DFT results

| Compound | Space group | Theory | Result |
|---|---|---|---|
| Hf₃CoIn | P2₁/m | r²SCAN | electrons per atom (filled shells, Hf 5d) 3.0; band centre from the Fermi level (filled shells, Hf 5d) -2.02 eV; electrons per atom (filled shells, Co 3d) 7.9; band centre from the Fermi level (filled shells, Co 3d) -2.19 eV; electrons per atom (filled shells, In 5s) 1.2; band centre from the Fermi level (filled shells, In 5s) -5.92 eV |
| CaYSi₃ | Cmcm | r²SCAN | electrons per atom (filled shells, Y 4d) 2.3; band centre from the Fermi level (filled shells, Y 4d) -2.73 eV; electrons per atom (filled shells, Si 3p) 3.1; band centre from the Fermi level (filled shells, Si 3p) -3.95 eV |
| Ba₃PtAl₁₀O₂₀ | C2/m | r²SCAN | electrons per atom (filled shells, O 2p) 5.2; band centre from the valence band top (filled shells, O 2p) -3.32 eV |
| La2CuGe2 | C2/m | r²SCAN | electrons per atom (filled shells, La 5d) 2.2; band centre from the Fermi level (filled shells, La 5d) -2.05 eV; electrons per atom (filled shells, La 4f) 0.2; band centre from the Fermi level (filled shells, La 4f) -1.57 eV; electrons per atom (filled shells, Cu 3d) 9.7; band centre from the Fermi level (filled shells, Cu 3d) -3.26 eV |
| Na2Cu2HfSe4 | C2/m | r²SCAN | electrons per atom (filled shells, Cu 3d) 9.8; band centre from the valence band top (filled shells, Cu 3d) -2.53 eV; electrons per atom (filled shells, Hf 5d) 2.7; electrons per atom (filled shells, Se 4p) 4.9; band centre from the valence band top (filled shells, Se 4p) -3.76 eV |
| CrZrTiO₆ | P4₂nm | r2SCAN+U | electrons per atom (filled shells, Cr 3d) 3.9; band centre from the valence band top (filled shells, Cr 3d) -3.09 eV; electrons per atom (filled shells, Zr 4d) 1.7; band centre from the valence band top (filled shells, Zr 4d) -3.81 eV; electrons per atom (filled shells, Ti 3d) 1.8; band centre from the valence band top (filled shells, Ti 3d) -3.69 eV |
| CaSn₅Cl₁₂ | C2/m | r2SCAN+rVV10 | electrons per atom (filled shells, Sn 5s) 2.0; band centre from the valence band top (filled shells, Sn 5s) -4.59 eV; electrons per atom (filled shells, Sn 5p) 1.3; electrons per atom (filled shells, Cl 3p) 5.5; band centre from the valence band top (filled shells, Cl 3p) -2.70 eV |
| MnCo2InC | P4/mmm | r²SCAN | electrons per atom (filled shells, In 5p) 2.5; band centre from the Fermi level (filled shells, In 5p) -3.76 eV; electrons per atom (filled shells, C 2p) 3.6; band centre from the Fermi level (filled shells, C 2p) -5.18 eV |
| RaAc₂PtO₅ | P4/mbm | r²SCAN | electrons per atom (filled shells, Pt 5d) 8.3; band centre from the valence band top (filled shells, Pt 5d) -2.47 eV; electrons per atom (filled shells, Ac 6d) 1.1; band centre from the valence band top (filled shells, Ac 6d) -3.28 eV; electrons per atom (filled shells, Ac 5f) 0.5; band centre from the valence band top (filled shells, Ac 5f) -2.69 eV |
| CoNi₃Ge₂ | P1̄ | r²SCAN | electrons per atom (filled shells, Ge 4p) 3.1; band centre from the Fermi level (filled shells, Ge 4p) -4.35 eV |
| Y₂Cu₅Ga₅ | Pmmm | r²SCAN | electrons per atom (filled shells, Y 4d) 2.2; band centre from the Fermi level (filled shells, Y 4d) -2.35 eV; electrons per atom (filled shells, Cu 3d) 9.7; band centre from the Fermi level (filled shells, Cu 3d) -3.52 eV; electrons per atom (filled shells, Ga 4s) 1.1; band centre from the Fermi level (filled shells, Ga 4s) -7.20 eV |
| Tl₄MoF₇ | C2/m | r2SCAN+U | electrons per atom (filled shells, Tl 6s) 1.8; band centre from the valence band top (filled shells, Tl 6s) -3.34 eV; electrons per atom (filled shells, Tl 6p) 0.5; band centre from the valence band top (filled shells, Tl 6p) -3.61 eV; electrons per atom (filled shells, Mo 4d) 3.9; band centre from the valence band top (filled shells, Mo 4d) -2.49 eV |
| Sc₂Pd₂Sn | R3̄m | r²SCAN | electrons per atom (filled shells, Sc 3d) 1.8; band centre from the Fermi level (filled shells, Sc 3d) -2.22 eV; electrons per atom (filled shells, Pd 4d) 9.3; band centre from the Fermi level (filled shells, Pd 4d) -3.56 eV; electrons per atom (filled shells, Sn 5s) 1.4; band centre from the Fermi level (filled shells, Sn 5s) -8.06 eV |
| BaIr₂Ga₃ | Cmcm | r²SCAN | electrons per atom (filled shells, Ga 4p) 2.3; band centre from the Fermi level (filled shells, Ga 4p) -3.59 eV |
| Pb2Sb2O7 | Fd-3m | r²SCAN | electrons per atom (filled shells, Sb 5p) 1.1; band centre from the Fermi level (filled shells, Sb 5p) -7.04 eV; electrons per atom (filled shells, O 2p) 5.0; band centre from the Fermi level (filled shells, O 2p) -4.49 eV |
| Ta₁₄NbRu | Cmmm | r²SCAN | electrons per atom (filled shells, Ta 5d) 4.0; band centre from the Fermi level (filled shells, Ta 5d) -1.82 eV; electrons per atom (filled shells, Nb 4d) 4.4; band centre from the Fermi level (filled shells, Nb 4d) -1.77 eV; electrons per atom (filled shells, Ru 4d) 7.2; band centre from the Fermi level (filled shells, Ru 4d) -2.75 eV |
| Cs₆SI₂Br₂ | C2/m | r2SCAN+rVV10 | electrons per atom (filled shells, Br 4p) 5.8; band centre from the valence band top (filled shells, Br 4p) -2.63 eV |
| LaAg2Au2 | I4/mmm | r²SCAN | electrons per atom (filled shells, La 5d) 2.2; band centre from the Fermi level (filled shells, La 5d) -2.75 eV; electrons per atom (filled shells, La 4f) 0.2; band centre from the Fermi level (filled shells, La 4f) -2.68 eV; electrons per atom (filled shells, Ag 4d) 9.9; band centre from the Fermi level (filled shells, Ag 4d) -4.60 eV |
| C4H6AgN3 | Pna21 | r2SCAN+rVV10 | electrons per atom (filled shells, Ag 4d) 9.8; band centre from the valence band top (filled shells, Ag 4d) -2.45 eV; electrons per atom (filled shells, C 2p) 2.8; band centre from the valence band top (filled shells, C 2p) -5.46 eV; electrons per atom (filled shells, N 2p) 3.6; band centre from the valence band top (filled shells, N 2p) -4.74 eV |
| Sc₁₂MoC₇ | R3̄ | r²SCAN | electrons per atom (filled shells, Sc 3d) 1.8; band centre from the Fermi level (filled shells, Sc 3d) -1.79 eV; electrons per atom (filled shells, Mo 4d) 4.8; electrons per atom (filled shells, C 2p) 3.4; band centre from the Fermi level (filled shells, C 2p) -2.49 eV |
| Ta₂Si₂O₈(SO₄) | Cc | r²SCAN | electrons per atom (filled shells, Ta 5d) 2.4; band centre from the valence band top (filled shells, Ta 5d) -4.19 eV; electrons per atom (filled shells, Si 3p) 0.8; band centre from the valence band top (filled shells, Si 3p) -4.14 eV; electrons per atom (filled shells, S 3p) 1.2; band centre from the valence band top (filled shells, S 3p) -7.28 eV |
| Ba₂Pd₆ZnGe | C2/m | r²SCAN | electrons per atom (filled shells, Ge 4s) 1.5; band centre from the Fermi level (filled shells, Ge 4s) -9.07 eV; electrons per atom (filled shells, Ge 4p) 2.9; band centre from the Fermi level (filled shells, Ge 4p) -3.23 eV |
| LT-Mg₂NiH₄ | - | r²SCAN | electrons per atom (filled shells, Ni 3d) 9.1; band centre from the valence band top (filled shells, Ni 3d) -1.75 eV; electrons per atom (filled shells, H 1s) 1.5; band centre from the valence band top (filled shells, H 1s) -5.12 eV |
| WIr | P4/mmm | r²SCAN | electrons per atom (filled shells, W 5d) 4.9; band centre from the Fermi level (filled shells, W 5d) -3.32 eV; electrons per atom (filled shells, Ir 5d) 7.8; band centre from the Fermi level (filled shells, Ir 5d) -3.75 eV |
| C₇H₆N₂O₂S | Pna2₁ | r2SCAN+rVV10 | electrons per atom (filled shells, C 2p) 2.7; band centre from the valence band top (filled shells, C 2p) -5.21 eV; electrons per atom (filled shells, H 1s) 0.6; band centre from the valence band top (filled shells, H 1s) -6.54 eV; electrons per atom (filled shells, O 2p) 4.3; band centre from the valence band top (filled shells, O 2p) -4.20 eV |
| HfFeSi2 | Immm | r²SCAN | electrons per atom (filled shells, Hf 5d) 3.4; band centre from the Fermi level (filled shells, Hf 5d) -3.15 eV; electrons per atom (filled shells, Fe 3d) 7.0; band centre from the Fermi level (filled shells, Fe 3d) -2.52 eV; electrons per atom (filled shells, Si 3p) 2.9; band centre from the Fermi level (filled shells, Si 3p) -4.27 eV |
| KMg₂(HPO₄)(PO₄)·15H₂O | P1 | r2SCAN+rVV10 | electrons per atom (filled shells, K 3p) 6.0; band centre from the valence band top (filled shells, K 3p) -11.24 eV; electrons per atom (filled shells, H 1s) 0.4; band centre from the valence band top (filled shells, H 1s) -6.85 eV; electrons per atom (filled shells, P 3p) 1.1; band centre from the valence band top (filled shells, P 3p) -4.47 eV |
| K₂AgSb | Cmcm | r2SCAN+rVV10 | electrons per atom (filled shells, K 3p) 6.0; band centre from the valence band top (filled shells, K 3p) -14.55 eV; electrons per atom (filled shells, Ag 4d) 9.9; band centre from the valence band top (filled shells, Ag 4d) -3.93 eV; electrons per atom (filled shells, Sb 5s) 1.7; band centre from the valence band top (filled shells, Sb 5s) -8.19 eV |
| Mg₂Pd₂Zn | Immm | r²SCAN | electrons per atom (filled shells, Pd 4d) 9.6; band centre from the Fermi level (filled shells, Pd 4d) -3.29 eV; electrons per atom (filled shells, Zn 3d) 10; band centre from the Fermi level (filled shells, Zn 3d) -7.37 eV |
| Ni4CdP3 | Imm2 | r²SCAN | electrons per atom (filled shells, Ni 3d) 8.8; band centre from the Fermi level (filled shells, Ni 3d) -2.72 eV; electrons per atom (filled shells, Cd 4d) 10; band centre from the Fermi level (filled shells, Cd 4d) -9.37 eV; electrons per atom (filled shells, P 3p) 3.9; band centre from the Fermi level (filled shells, P 3p) -4.97 eV |
| Mg3Pd2Zn | P4/mmm | r²SCAN | electrons per atom (filled shells, Pd 4d) 9.7; band centre from the Fermi level (filled shells, Pd 4d) -3.22 eV; electrons per atom (filled shells, Zn 3d) 10; band centre from the Fermi level (filled shells, Zn 3d) -7.59 eV |
| LaAgZn | Pnma | r²SCAN | electrons per atom (filled shells, Zn 3d) 9.9; band centre from the Fermi level (filled shells, Zn 3d) -7.34 eV |